DFT results

[DFT (PBEsol)] Ta2VFe2Co (#12): E_mix (ref. Ta2VFe3 and Ta2VCo3, both R-3m) = -1.157 meV atom⁻¹, VRH Poisson's ratio = 0.309, longitudinal wave speed cL in a polycrystal = 5.668 km s⁻¹, polycrystalline transverse sound velocity = 2.981 km s⁻¹, Debye temperature derived from elastic moduli = 424.1 K